* Y6AuZn5 (Cmmm): DFT (r2SCAN) ρλ figure of merit along the worst transport axis 18.1 ×10⁻¹⁶ Ω m²
* Cs2TaBr2Cl4 (I4/mmm): r2SCAN+rVV10 electron effective mass for density of states calculations 2.1 m0, conduction band effective density of states Nc at room temperature 7.5e+19 cm⁻³, separation between the lowest conduction band and the next one of the same spin 0.00 eV, energy offset to the CBM of the other spin channel 0.38 eV, mh* 1.9 m0, density of states effective mass of holes 1.1 m0
* C17H12Cl2N2O2Pb (P-1): hybrid DFT (HSE06) theoretical bandgap 3.54 eV
* CsNpVBr6 (P312): r2SCAN+U+rVV10 E above hull 88 meV/atom, calculated density 4.22 g cm⁻³, heat of formation with spin-orbit effects included -1.648 eV/atom
* syngenite (K2Ca(SO4)2·H2O): DFT (r2SCAN) K 3p orbital occupancy per atom 6.0, centroid of the occupied K 3p PDOS (E_VBM = 0) -11.04 eV, H 1s orbital occupancy per atom 0.4, centroid of the occupied H 1s PDOS (E_VBM = 0) -6.80 eV, S 3p orbital occupancy per atom 1.2, centroid of the occupied S 3p PDOS (E_VBM = 0) -5.75 eV
* NiInGe (F-43m): DFT (r2SCAN) imaginary part of the interband dielectric function at 3 eV 9.9, imaginary part of the interband dielectric function at 5 eV 11
* MgIrGe (P-62m): DFT (r2SCAN) average atomic basin volume of magnesium from Bader analysis 5.5 Å^3, average atomic basin volume of iridium from Bader analysis 23.7 Å^3, average atomic basin volume of germanium from Bader analysis 18.5 Å^3
* TiRuPtGa (I-4m2): DFT (r2SCAN) average atomic basin volume of titanium from Bader analysis 8.9 Å^3, average atomic basin volume of ruthenium from Bader analysis 17.2 Å^3, average atomic basin volume of platinum from Bader analysis 19.8 Å^3, average atomic basin volume of gallium from Bader analysis 11.7 Å^3
* LaAu5Ga2Sn (P4/mmm): DFT (r2SCAN) ρλ figure of merit along the worst transport axis 16.1 ×10⁻¹⁶ Ω m²
* CoFeF5 (Immm): r2SCAN+U spacing between the uppermost valence band and the next one of like spin 0.41 eV
* full-Heusler LuPd2Sn, Sn-119 Moessbauer spectrometry: DFT (r2SCAN) δIS (Sn, rel. to CaSnO3 or SnO2) 1.49 mm/s, Mössbauer quadrupole splitting of tin 0.00 mm/s
* La2Au4SnBi (P-3m1): DFT (r2SCAN) spectral width of the indefinite-permittivity range 0.00 eV, interband ε2 averaged over 800–2500 nm 38
* Ti2Au2In (P4/mbm): DFT (r2SCAN) DOS(EF) 0.38 per eV per atom
* C14H15BrO4S (P-1): r2SCAN+rVV10 average atomic basin volume of carbon from Bader analysis 9.4 Å^3, average atomic basin volume of hydrogen from Bader analysis 6.4 Å^3, average atomic basin volume of oxygen from Bader analysis 16.6 Å^3, average atomic basin volume of sulfur from Bader analysis 15.9 Å^3, average atomic basin volume of bromine from Bader analysis 37.3 Å^3
* AgZn4Al7 (P-3m1): DFT (r2SCAN) shortest Zn–Al bond length 2.73 Å, shortest Ag–Al bond length 2.80 Å
* Lu3TaO7 (P-1): DFT (r2SCAN) average QTAIM charge of Lu 2.23 e, average QTAIM charge of Ta 3.05 e, average QTAIM charge of O -1.39 e
* LiFeGe2O6 (C2/c): r2SCAN+U main component Vzz of the EFG tensor at Li -0.124 ×10²¹ V/m², Li-site field-gradient asymmetry parameter 0.29, magnitude of the Li quadrupole coupling constant 0.120 MHz, max. NQR freq. (Li) 0.061 MHz, main component Vzz of the EFG tensor at Fe 0.91 ×10²¹ V/m², Fe-site field-gradient asymmetry parameter 0.17
* La2AlSi3 (Imm2): DFT (r2SCAN) reflectance dip wavelength 450 nm, reflectance at the local minimum of the reflection spectrum 44 %
* NiTeO3 (Pnma): r2SCAN+U electron effective mass along [010] 2.1 m0, a-axis electron effective mass 2.9 m0, me*[001] 3.1 m0
* Zr2Ta2Rh (I4/mmm): DFT (r2SCAN) imaginary part of the interband dielectric function at 0.5 eV 83, imaginary part of the interband dielectric function at 0.75 eV 74, imaginary part of the interband dielectric function at 1 eV 55, imaginary part of the interband dielectric function at 1.25 eV 38, imaginary part of the interband dielectric function at 1.5 eV 30, imaginary part of the interband dielectric function at 2 eV 22
* Cs2SrBr2Cl2 (I4/mmm): r2SCAN+rVV10 main component Vzz of the EFG tensor at Cl -1.11 ×10²¹ V/m², Cl-site field-gradient asymmetry parameter 0.92, magnitude of the Cl quadrupole coupling constant 2.19 MHz, max. NQR freq. (Cl) 1.24 MHz
* MnAlBr6 (C2/m): r2SCAN+U+rVV10 main component Vzz of the EFG tensor at Mn -2.90 ×10²¹ V/m², Mn-site field-gradient asymmetry parameter 0.01, magnitude of the Mn quadrupole coupling constant 23.1 MHz, max. NQR freq. (Mn) 6.94 MHz, main component Vzz of the EFG tensor at Al -1.71 ×10²¹ V/m², Al-site field-gradient asymmetry parameter 0.20
* RuAsTe (P21/c), Ru-99 Moessbauer spectrometry: DFT (r2SCAN) Ru isomer shift δ (vs. Ru metal) -0.48 mm/s, electric quadrupole interaction parameter eQV_zz for ruthenium -0.55 mm/s, main component Vzz of the EFG tensor at Ru -7.15 ×10²¹ V/m², Ru-site field-gradient asymmetry parameter 0.49
* CsRb2Sn2F7 (C2/m): DFT (r2SCAN) Sn 5p orbital occupancy per atom 1.0, centroid of the occupied Sn 5p PDOS (E_VBM = 0) -3.63 eV, F 2p orbital occupancy per atom 5.7, centroid of the occupied F 2p PDOS (E_VBM = 0) -4.02 eV
* Y5AuGa4 (P4/mmm): DFT (r2SCAN) CIE 1976 lightness 82, a* coordinate in CIELAB color space 0.00, CIELAB b* 0.00, C* (CIELAB color) 0.00
* Ga3HfCl7 (Cm): r2SCAN+rVV10 E above hull 83 meV/atom, cohesive energy of the solid 3.69 eV/atom, calculated density 3.59 g cm⁻³, heat of formation with spin-orbit effects included -1.415 eV/atom
* Y4Co3Cu (Pmm2): DFT (r2SCAN) ρλ figure of merit along the worst transport axis 50.5 ×10⁻¹⁶ Ω m²
* FrTl2In (P21/m): DFT (r2SCAN) In 5p orbital occupancy per atom 1.8, barycentre of the filled part of the In 5p band referenced to the Fermi energy -2.86 eV
* Cu6MnWSe8 (P-4m2): r2SCAN with spin–orbit coupling magnetocrystalline anisotropy constant -0.10 MJ/m³, magnetocrystalline anisotropy energy -0.22 meV per magnetic atom, spin-only saturation magnetization μ₀M_s 0.10 T
* RbNiPS4 (I4/mcm): r2SCAN+rVV10 shifted to the HSE06 gap RI (long-wavelength limit) 1.99, high-frequency dielectric constant ε∞ 3.97, optical constant n at 589 nm 2.06, Δn (long-wavelength limit) 0.349, Δn at 589 nm 0.417, Abbe number 18
* SrB4S7 (Pmn21): r2SCAN shifted to the HSE06 gap direct-transition absorption onset at α = 1 × 10⁴ cm⁻¹ 4.12 eV, theoretical absorption onset relative to the band gap 0.25 eV, direct-transition absorption onset at α = 10 × 10⁴ cm⁻¹ 4.38 eV, absorption coefficient at 589 nm from direct transitions 0.00 per μm, ideal solar cell efficiency for a 0.5 μm thick absorber with direct absorption only 0.0 %
* Ca2Ni15Al2 (R-3m): DFT (r2SCAN) magnetic polarization J 0.29 T, spin polarisation at the Fermi level -47 %